Calculations on AlBP₂ in R3m, No. 160 (at 4 GPa) with PBEsol yield a lowest optical phonon frequency at Γ (imaginary shown as negative) of 120.3 cm⁻¹, a direction-averaged lattice contribution to the thermal conductivity at 300 K of 70.18 W/mK, a phonon thermal conductivity κph in the plane normal to c at 300 K of 73.40 W/mK, a c-axis κ_lat at 300 K of 63.75 W/mK and an isotopically pure lattice thermal conductivity κ_pure at 300 K, averaged over x, y and z of 71.25 W/mK.
Calculations on NbS2 in R-3m with rVV10 yield a DOS within ~0.2 eV of EF of 0.660 states/eV per atom and a mean carrier speed at the Fermi energy of 4.049 10⁵ m/s.
With PBEsol, we obtain for NaGaVO4 in I-4 a DOS within ~0.2 eV of EF of 0.603 states/eV per atom, a spin polarization near the Fermi level of 100 %, a G_VRH of 15.81 GPa, a Young's modulus E in the Hill approximation of 42.15 GPa, a stiffness matrix element C11 of 63.71 GPa and a stiffness matrix element C12 of 33.07 GPa.
Calculations on In₂Au₃P₅ in R3m, No. 160 with PBEsol yield a DOS within ~0.2 eV of EF of 0.532 states/eV per atom.
With r²SCAN+SOC, we obtain for Ca₂AuIn₃ in Cm, No. 8 a heat of formation of -0.7 eV/atom.
Calculations on LaCu₂AsP in I4mm, No. 107 with HSE12s+SOC yield a theoretical electronic band gap of 0.0 eV.
With HSE06, we obtain for CdAl₄As₄Se in R3m, No. 160 a theoretical electronic band gap of 2.3 eV.
Calculations on Y2PtAl in Amm2 with PET-MAD-S 1.6 (machine-learned potential) yield a mean atomic volume of 24 Å³/atom.
With PBEsol, we obtain for Zr₄Ta₄ZnAu₃ in I4mm, No. 107 (remark: without LO-TO splitting) a top zone-centre optical mode of 204 cm⁻¹.
With HSE12s, we obtain for NbPtSi₂ in P4/nmm, No. 129 a theoretical electronic band gap of 0.0 eV.
With MACE-MPA-0 (machine-learned potential), we obtain for LaIr₂Ga₂ in I4/mmm, No. 139 a bulk modulus B of 106 GPa.
Calculations on MgV₂Br₆ in C2/m, No. 12 with rVV10 (remark: not the ground state) yield a lowest optical phonon frequency at Γ (imaginary shown as negative) of 55.80 cm⁻¹.
With HSE06, we obtain for Ca₃Cd₂Cu₂As₄ in P3̄m1, No. 164 (-1.5% biaxial strain in the (11-20) plane) a theoretical direct gap Eg,dir of 0.983 eV, a ΔE vs. the undeformed cell of 3.815 meV atom⁻¹ and an avg. in-plane stress (+ = tension) of -1.911 GPa.
Calculations on TaZrWMo in P4mm, No. 99 with SCAN+rVV10 yield a DOS within ~0.2 eV of EF of 1.129 states/eV per atom and a mean carrier speed at the Fermi energy of 4.929 10⁵ m/s.
Calculations on TiTaNb6 in Amm2 with r2SCAN yield a D_calc of 9.104 g/cm³, a nearest-neighbor distance averaged over all atoms of 2.821 angstrom, a lattice parameter a of 4.617 angstrom, a unit-cell parameter b of 6.616 angstrom, a lattice constant c of 9.390 angstrom and a ⟨d⟩ from the Nb site to its 8 NNs of 2.853 angstrom.
With M05-2X, we obtain for Ba₂ScBiO₆ in R3̄, No. 148 (+2% biaxial strain in the (0001) plane, other dimensions held) a theoretical direct gap Eg,dir of 6.528 eV.
With PBEsol, we obtain for In₂AlGaTe₄ in P1, No. 1 a D_calc of 5.887 g/cm³, a nearest-neighbor distance averaged over all atoms of 2.788 angstrom, a lattice parameter a of 6.604 angstrom, a unit-cell parameter b of 6.647 angstrom, a lattice constant c of 6.960 angstrom and a ⟨d⟩ from the Te site to its 2 NNs of 2.646 angstrom.
Calculations on Ta₃W₂N₅ in P6̄m2, No. 187 with r2SCAN yield a theoretical electronic band gap of 0.0 eV.
Calculations on YNb₂Ge₂ in I4/mmm, No. 139 (on the lattice of YV2Ge2) with mBEEF yield a DOS within ~0.2 eV of EF of 0.288 states/eV per atom.
With LDA, we obtain for KGaGeBrCl₅ in P1, No. 1 (remark: doubtful: it relaxed to a cell whose proportions differ from the given one's by over 8%) a heat of formation of -1.4 eV/atom.
Calculations on In₄AlN₅ in R3m, No. 160 (-3% uniaxial strain along [1-100]) with HISS yield a mean atomic volume of 14 Å³/atom.
With vdW-DF2, we obtain for BaMg₂As₂ in I4/mmm, No. 139 (on the lattice of BaMg2P2) a theoretical electronic band gap of 0.8 eV.
Calculations on W₂CSi in Pmn2₁, No. 31 with r²SCAN+SOC yield a DOS within ~0.2 eV of EF of 0.452 states/eV per atom.
With HSE06+D3(BJ), we obtain for InGeS₃ in P3̄1m, No. 162 an average electron effective mass of 0.20 mₑ.